| crystal | space group | case | functional | remark | result |
|---|---|---|---|---|---|
| monoclinic HfO₂ | P2₁/c, monoclinic | H–Sr complex (Hᵢ–Sr_Hf), q = 0, S = 1/2, approximately C1 symmetry | r2SCAN on HSE06 geometries | this charge is never the stable one | net unpaired spin on all hydrogen atoms combined 0.00 electrons; net unpaired spin on all hafnium atoms combined -0.02 electrons; net unpaired spin on all oxygen atoms combined 1.01 electrons; net unpaired spin on all strontium atoms combined 0.02 electrons |
| baddeleyite (ZrO₂) | - | H–Y complex (Hᵢ–Y_Zr), q = +1, S = 1/2, approximately C1 symmetry | DFT-HSE06 | a lower, rearranged state exists | net unpaired spin on all hydrogen atoms combined 0.00 electrons; net unpaired spin on all oxygen atoms combined 1.04 electrons; net unpaired spin on all yttrium atoms combined 0.01 electrons; net unpaired spin on all zirconium atoms combined -0.04 electrons |